Simulation summary

| Crystal | Case | Functional | Remark | Isotropic hyperfine constant A_iso of ¹¹⁵In [MHz] | ¹¹⁵In A-tensor principal value (smallest by absolute value) [MHz] | ¹¹⁵In A-tensor principal value (middle by absolute value) [MHz] | ¹¹⁵In HFCC (largest-magnitude principal component) [MHz] |
|---|---|---|---|---|---|---|---|
| a-InGaZnO4 | In atom (neighbours O at 2.07, 2.11, 2.19, 2.27, 2.28 and 2.33 Å; nearest metal Zn at 2.99 Å; 6.43 Å from the defect) at an O vacancy holding one H (charge 0; as H on metal; the missing O was bonded to 1 In, 2 Ga and 1 Zn; nearest metals Ga at 1.8 Å, Zn at 2.1 Å, In at 2.3 Å, Ga at 2.4 Å and In at 3.3 Å) | HSE06 on r2SCAN geometries | not checked against measurements; a learned potential made the glass; it may ionize in a larger cell; this method's Ga and In couplings were 30 to 70% too small in two measured radicals; the isotropic part lacks core polarization; this form is never the stable one in HSE06 | 61.9 | 60.7 | 61.1 | 63.9 |